| crystal | symmetry | theory | remark | formation energy from the elements [eV/atom] |
|---|---|---|---|---|
| KLiSnS2 | C2/m | optB88-vdW | - | -1.1 |
| MgHgSe2 | I-42d | PET-OMat-S (machine-learned potential) | - | -0.7 |
| Al4CS4 | No. 36 | r2SCAN+rVV10 | - | -1.0 |
| Ag2SiSe2Te | No. 36 | PET-OMat-S (machine-learned potential) | - | -0.2 |
| YTl2InCl6 | No. 146 | rev-vdW-DF2 | doubtful: it relaxed to a cell whose proportions differ from the given one's by over 8% | -1.6 |
| FrK4Br5 | No. 71 | r²SCAN | - | -2.0 |
| Y4Te3S4 | C2/m | BLYP | doubtful: it includes the strain energy of another functional's geometry | -1.8 |
| SnHg2Cd2S5 | No. 44 | PET-OMAD-S (machine-learned potential) | - | -0.3 |
| ScRhNiCd | F-43m | HSE06 | - | -0.6 |
| ZrPt2S2Se4 | No. 156 | HSE06+D3(BJ) | doubtful: it includes the strain energy of another functional's geometry | -0.9 |
| Ba2N2F | No. 15 | OFR2 | doubtful: it includes the strain energy of another functional's geometry | -1.7 |
| CaZn2La | No. 225 | BLYP | - | -0.4 |
| PbZn4Te5 | No. 44 | PET-OMAD-S (machine-learned potential) | - | -0.3 |
| Zn2Pb2BiAsSb2 | No. 1 | r²SCAN | - | 0.0 |
| Cs2MgZnAg2Se4 | No. 21 | PBEsol | - | -0.8 |
| Na3Ba3P2Sb | P-62m | r2SCAN+D4 | - | -1.0 |
| La2CuGaAl6 | No. 99 | PBEsol | - | -0.5 |
| MgCd3S2Se2 | R3m | PET-OMat-S (machine-learned potential) | - | -0.8 |
| Ba3SiO | No. 74 | WC | - | -1.4 |
| MoPt5 | No. 189 | PBEsol | - | -0.2 |
| Y2PdCd | No. 123 | PET-OMAD-S (machine-learned potential) | - | -0.6 |
| Hg5S4Te | No. 160 | LDA | doubtful: it includes the strain energy of another functional's geometry | -0.2 |
| Zn3HgSe4 | Amm2 | vdW-DF3-opt2 | - | -0.5 |
| Y2Si3Ge | C2221 | r²SCAN | - | -0.6 |